DFT results

r2SCAN+D3(BJ) run on SnMgO2 [P4mm] finished: density = 4.216 g/cc, avg. NN distance rNN = 2.035 Å, a = 3.815 Å, unit-cell parameter c = 4.736 Å, average distance from the Mg site to its 4 nearest neighbors = 1.984 Å
PBE+D3(BJ) run on LiV3Se6 (lithium vanadium selenide) [#164] finished: density = 5.928 g/cc, avg. NN distance rNN = 2.489 Å, a = 3.342 Å, unit-cell parameter c = 18.35 Å, average distance from the V site to its 6 nearest neighbors = 2.480 Å
DFT (r2SCAN) run on ordered Mg0.375Zn0.625Te [#6] finished: density = 4.845 g/cc, avg. NN distance rNN = 2.676 Å, a = 6.242 Å, b-axis lattice constant = 4.404 Å, unit-cell parameter c = 17.71 Å, ∠(a, c) of the conventional cell = 90.00 degrees
DFT (PBEsol) run on ErNbO4 [I-4m2] finished: density = 6.236 g/cc, avg. NN distance rNN = 2.005 Å, a = 3.993 Å, unit-cell parameter c = 10.83 Å, average distance from the Nb site to its 6 nearest neighbors = 1.996 Å
DFT (PBEsol) run on B2AsSb [#160] finished: density = 5.756 g/cc, avg. NN distance rNN = 2.116 Å, a = 3.543 Å, unit-cell parameter c = 17.38 Å, average distance from the B site to its 4 nearest neighbors = 2.171 Å
DFT (PBE) run on Mo2Nb3N5 (molybdenum niobium nitride) [#166] finished: density = 8.501 g/cc, avg. NN distance rNN = 2.185 Å, a = 3.130 Å, unit-cell parameter c = 37.35 Å, average distance from the Mo site to its 6 nearest neighbors = 2.191 Å
DFT (PBEsol) run on CoSiC [F-43m] finished: density = 5.408 g/cc, avg. NN distance rNN = 2.145 Å, a = 4.955 Å, average distance from the Co site to its 8 nearest neighbors = 2.145 Å
DFT (PBEsol) run on Fe3NiSi8 [Pmmm] finished: density = 4.901 g/cc, avg. NN distance rNN = 2.296 Å, a = 3.748 Å, b-axis lattice constant = 5.408 Å, unit-cell parameter c = 7.536 Å, average distance from the Fe site to its 8 nearest neighbors = 2.311 Å
DFT (PBEsol) run on SrMgAgN (strontium magnesium silver nitride) [#216] finished: density = 5.231 g/cc, avg. NN distance rNN = 2.889 Å, a = 6.671 Å, average distance from the Sr site to its 8 nearest neighbors = 2.889 Å
DFT (r2SCAN) run on rocksalt niobium(III) nitride finished: density = 8.273 g/cc, avg. NN distance rNN = 2.206 Å, a = 4.411 Å, shortest Nb–X distance (X any atom) = 2.206 Å [measured: density = 8.47 g/cm³ (δ, cubic, B1 (rock-salt), calculated from X-ray lattice constants), a = 4.419 Å (rock-salt)]
PBE+D3(BJ) run on AuCuBr2 (gold copper bromide) [#115] finished: density = 7.559 g/cc, avg. NN distance rNN = 2.700 Å, a = 3.851 Å, unit-cell parameter c = 6.227 Å, average distance from the Au site to its 8 nearest neighbors = 2.711 Å
DFT (PBEsol) run on SbTaSe4 [Cmmm] finished: density = 6.514 g/cc, avg. NN distance rNN = 2.587 Å, a = 9.107 Å, b-axis lattice constant = 9.207 Å, unit-cell parameter c = 3.761 Å, average distance from the Sb site to its 6 nearest neighbors = 2.787 Å
PBE+D3(BJ) run on ordered GaTe0.5Se0.5 [#156], P3m1 chemical order, 33% hetero-pairs finished: density = 5.284 g/cc, avg. NN distance rNN = 2.517 Å, a = 3.939 Å, unit-cell parameter c = 32.37 Å
DFT (PBEsol) run on TiSi3O8 [#5] finished: density = 2.067 g/cc, avg. NN distance rNN = 1.635 Å, a = 7.474 Å, b-axis lattice constant = 7.515 Å, unit-cell parameter c = 7.442 Å, ∠(a, c) of the conventional cell = 90.17 degrees
DFT (r2SCAN) run on Y4Sb2Te3 [#215] finished: density = 4.405 g/cc, avg. NN distance rNN = 3.021 Å, a = 7.180 Å, average distance from the Sb site to its 4 nearest neighbors = 3.109 Å
DFT (r2SCAN) run on SrAl2ZrO6 (strontium aluminum zirconium oxide) [#155] finished: density = 5.343 g/cc, avg. NN distance rNN = 1.958 Å, a = 5.262 Å, unit-cell parameter c = 12.78 Å, average distance from the Zr site to its 3 nearest neighbors = 2.074 Å